First-principles data

Task: estimate the r2SCAN meta-GGA result for a dilute Se solute in γ-Nb4N3 in I4/mmm.
Answer: heat of solution of Se 1.24 eV, heat of solution of Se at saturation 2.68 eV and change of volume by one atom of Se 7.7 Å³